GGA-PBEsol gives WMoN$_2$ [#187] a volume of 9.9 Å³ per atom.
r²SCAN gives Cs$_4$CoGe$_2$O$_7$ [#2] a magnetic moment of 0.21 μB per atom.